Task: estimate the r²SCAN+SOC result for Cu2ZnSiS3Se (Cm).
Answer: volume 19 Å³ per atom

Q: What does vdW-DF-C09 give for Cd$_2$MgS$_3$ (I-4m2) (uniaxial strain ε = +1% along [001])?
A: The volume is 24 Å³ per atom.